{"formula": "In₂AlBN₄", "sg": "Amm2", "xc": "PET-OMAD-S (machine-learned potential)", "frequency of the lowest Γ-point optical mode (negative values denote imaginary frequencies) [cm⁻¹]": -311.6}
{"formula": "Sc₃Te₂Se", "sg": "P3̄m1", "case": "-1.5% uniaxial strain along [0001]", "xc": "MACE-MPA-0 (machine-learned potential)", "frequency of the lowest Γ-point optical mode (negative values denote imaginary frequencies) [cm⁻¹]": 82.27}
{"formula": "ordered Cs₀.₅K₀.₅HI₂", "sg": "I422", "xc": "TPSSh", "computed smallest direct gap [eV]": 4.666}
{"formula": "TeP₂O₆F₂", "sg": "P3̄", "xc": "SevenNet-l3i5+D3(BJ) (machine-learned potential)", "ΔEf [eV atom⁻¹]": -2.0}
{"formula": "β-ZrSi", "sg": "Cmcm", "case": "-1.2% uniaxial strain along [010]", "xc": "HSE06", "computed electronic band gap [eV]": 0.0, "experiment": "unstrained ZrSi (B27, Pnma): band gap 0 eV (metallic, no gap)"}
{"formula": "Cu₃Ti", "sg": "Fm3̄m", "xc": "WC", "frequency of the lowest Γ-point optical mode (negative values denote imaginary frequencies) [cm⁻¹]": 179.4}
{"formula": "ZrVWSi6", "sg": "Fmm2", "xc": "optB88-vdW", "density of states within about 0.2 eV of the Fermi energy [states/eV per atom]": 0.261}
{"formula": "Ti2In", "sg": "Cmcm", "case": "-2.25% biaxial strain in the (001) plane", "xc": "HSE06", "average volume per atom [Å^3/atom]": 18}